Calculated properties

Crystal  Space group  System  Functional  Remark  Lowest optical phonon at the zone centre (negative if imaginary) [cm⁻¹]
Au2GaAl2  Cmc21  -  r2SCAN meta-GGA  -  -33.10
Fe5CoPd6  Immm  -  EAM (force field)  -  84.70
Ca3Ag2AsP3  Cm, #8  -  PET-OMAD-S (machine-learned potential)  -  79.59
aluminium diboride  P6/mmm, #191  lattice parameters set to MgB2 values  r2SCAN meta-GGA  -  193.8
Ca2PtSn  Cmc21, #36  -  MACE-MPA-0 (machine-learned potential)  -  54.04
NpAl3  Pm-3m, #221  -  SevenNet-0 (machine-learned potential)  not the ground state  89.40
La2Rh4FeBi3  P-4m2  -  PET-OMat-S (machine-learned potential)  not the ground state  39.12
CrPt5  P4/mmm, #123  -  PET-OMat-S (machine-learned potential)  -  49.51
Ti3Pt2Ni  P21/m, #11  -  r2SCAN meta-GGA  doubtful: it relaxed to a cell whose proportions differ from the given one's by over 8%  61.74
Pd6NiIn2  C2/m, #12  -  PET-OMat-S (machine-learned potential)  -  52.23
TiZnPb2  P4/mmm, #123  -  r2SCAN meta-GGA  -  -40.39
dimolybdenum boride  P-31m, #162  -  SevenNet-l3i5 (machine-learned potential)  -  128.0
Sr2CuPd3P4  P-4m2, #115  -  PET-OMat-S (machine-learned potential)  -  53.77
InGa4AsPSb3  P1, #1  -  MACE-MPA-0 (machine-learned potential)  -  42.76
C10H4Br4N2  Cc, #9  -  PET-MAD-S 1.6+D3(BJ) (machine-learned potential)  -  30.45
Mn2Fe4CoNi5  Pmm2, #25  -  PET-OMat-S (machine-learned potential)  -  49.07